Computed values

| Crystal | Case | Theory | Remark | Result |
|---|---|---|---|---|
| SiO2(101) surface (α-cristobalite) bearing 4.9 OH/nm² as single silanols | reaction O-Zr(C5H5)(NMe2)2* + O3 → O-Zr(NMe2)2(C5H5O3)* (oxidant's insertion; following O-H* + ZrCp(NMe2)3 → O-Zr(C5H5)(NMe2)2* + HNMe2; the grafted Zr is bonded to one O of the surface), A = 1.63 nm² per surface cell | transition-state theory on RPBE//r2SCAN+rVV10 | not checked against measurements; an electron probably moves on adsorption; one determinant describes ozone poorly; the surface has already gained unpaired spins | log10 of the surface reaction rate constant in s⁻¹, starting from the adsorbed state, at 100 °C 1.5; log10 of the surface reaction rate constant in s⁻¹, starting from the adsorbed state, at 200 °C 3.6; log10 of the surface reaction rate constant in s⁻¹, starting from the adsorbed state, at 300 °C 5.0; log10 of the surface reaction rate constant in s⁻¹, starting from the adsorbed state, at 400 °C 6.0 |
| Si(100)-(2×1) passivated with one H per dimer atom (two per dimer) | etch step (*Si)2(*SiH)Si(OH) + H2O(g) + H2O(g) → (*Si)(*SiH)Si(OH)2 + *SiH + H2O(g) (H2O breaking the Si-Si back bond, with a second H2O as the proton's relay), surface area of 1.18 nm² per cell | transition-state theory on r2SCAN+rVV10 | this method missed its lab check on barriers | log10 of the surface reaction rate constant in s⁻¹ at 25 °C, from the adsorbed state -14.9; log10 of the surface reaction rate constant in s⁻¹ at 250 °C, from the adsorbed state -4.0; log10 of the surface reaction rate constant in s⁻¹ at 600 °C, from the adsorbed state 1.7 |
| clean Si(001)-2×1 | reaction P (adatom) + Si (top layer) → P (top layer) + Si (adatom) (an adatom's exchange into the top layer), 2.36 nm² cell | transition-state theory on HSE06-D3(BJ)//r2SCAN+rVV10 | not checked against measurements; a bare dimer is flat rather than buckled in some state; a lower path may exist; a structure isn't fully relaxed; its electronic state is in doubt; the path was followed in a higher electronic state | log₁₀ of the first-order rate constant for barrier crossing at 400 °C, in s⁻¹ 1.4; log₁₀ of the first-order rate constant for barrier crossing at 600 °C, in s⁻¹ 4.0; log₁₀ of the first-order rate constant for barrier crossing at 800 °C, in s⁻¹ 5.7; log₁₀ of the first-order rate constant for barrier crossing at 1000 °C, in s⁻¹ 6.8 |
| Ru(0001) whose terrace holds 6.0 Cl atoms per nm² | etch step *RuCl + *Cl → RuCl2(g) (the Ru is an adatom, and takes Cl from the terrace), surface area of 1.01 nm² per cell | transition-state theory on RPBE//r2SCAN+rVV10 | not checked against measurements; its electronic state is in doubt; the products lie above the transition state | log10 of the barrier-crossing rate constant in s⁻¹ at 25 °C 10.3; log10 of the barrier-crossing rate constant in s⁻¹ at 250 °C 11.4; log10 of the barrier-crossing rate constant in s⁻¹ at 600 °C 11.9 |
| H-terminated Si0.5Ge0.5(001)-(2×1), pseudomorphically strained to Si (−2.0%) | reaction SiCl2(g) + H* → SiHCl2* (insertion in a surface bond) at a surface Si atom, A = 2.36 nm² per surface cell | transition-state theory on r2SCAN+rVV10 | not checked against measurements; one random arrangement of the alloy | log10 of the surface reaction rate constant in s⁻¹, starting from the adsorbed state, at 800 °C 9.5; log10 of the surface reaction rate constant in s⁻¹, starting from the adsorbed state, at 1000 °C 9.9 |
| Ge(001) surface with a 2×1 surface unit cell and H termination | reaction H* + H* → H2(g) (recombinative desorption) at the two atoms of one dimer (Ge-H and Ge-H), A = 2.56 nm² per surface cell | transition-state theory on RPBE//r2SCAN+rVV10 | r2SCAN+rVV10 missed its lab check on barriers | log₁₀ of the first-order rate constant for barrier crossing at 300 °C, in s⁻¹ -2.3; log₁₀ of the first-order rate constant for barrier crossing at 400 °C, in s⁻¹ 0.1; log₁₀ of the first-order rate constant for barrier crossing at 500 °C, in s⁻¹ 1.9 |
| non-crystalline HfO2 with 6.7 surface OH per nm² | reaction O-H* + AlEt3 → O-AlEt2* + C2H6 (first ligand exchange), A = 1.19 nm² per surface cell | transition-state theory on rev-vdW-DF2//r2SCAN+rVV10 | r2SCAN+rVV10 missed its lab check on barriers; one patch of a glass that a learned potential made | log10 of the surface reaction rate constant in s⁻¹, starting from the adsorbed state, at 100 °C 8.2; log10 of the surface reaction rate constant in s⁻¹, starting from the adsorbed state, at 200 °C 9.0; log10 of the surface reaction rate constant in s⁻¹, starting from the adsorbed state, at 300 °C 9.5; log10 of the surface reaction rate constant in s⁻¹, starting from the adsorbed state, at 400 °C 9.9 |
| otherwise uncovered Si(001)-2×1 surface, one C atom buried just below the reacting site | reaction PH2* → PH* + H* (decomposition of an adsorbed fragment; the group's H moves to a surface Si atom that is three or more bonds from its site, and its P atom bonds to a surface Si atom that is two bonds from its site) at the two atoms of one dimer (Si-PH2 and Si-H), A = 2.36 nm² per surface cell | transition-state theory on RPBE//r2SCAN+rVV10 | r2SCAN+rVV10 missed its lab check on barriers | log10(k/s⁻¹) from an intermediate at 400 °C 7.8; log10(k/s⁻¹) from an intermediate at 600 °C 9.0; log10(k/s⁻¹) from an intermediate at 800 °C 9.7; log10(k/s⁻¹) from an intermediate at 1000 °C 10.3 |